CuAu2NiIn (P3m1) / SevenNet-0 (machine-learned potential) / elastic stiffness coefficient c11 126.5 GPa / elastic stiffness coefficient c12 102.7 GPa / elastic stiffness coefficient c13 89.78 GPa / elastic stiffness coefficient c33 129.0 GPa / elastic stiffness coefficient c44 -1.78 GPa